DFT results

low-density a-InGaZnO₄ model with ρ = 4.75 g·cm⁻³, O atom (bonded to 1 In and 2 Zn; 2.90 Å from the defect) at an O vacancy holding two H (charge 0; as two H on metals; the missing O was bonded to 1 In, 1 Ga and 1 Zn; nearest metals Ga at 2.0 Å, Zn at 2.2 Å, In at 2.2 Å, Ga at 3.0 Å and Zn at 3.7 Å)
functional: r2SCAN
remark: such values missed their lab check; a learned potential made the glass
quadrupole coupling C_Q of ¹⁷O: 5.30 MHz
field-gradient asymmetry η: 0.51